## SrZrAu2Zn2 in No. 164
hybrid DFT (HSE06) results
lowest zone-centre optic mode frequency (negative when imaginary): 58.78 cm^-1

## KB3S5 in No. 1, uniaxially strained by +1.2% along [010]
DFT (r2SCAN) results
remark: without LO-TO splitting
top zone-centre optical mode: 964 cm^-1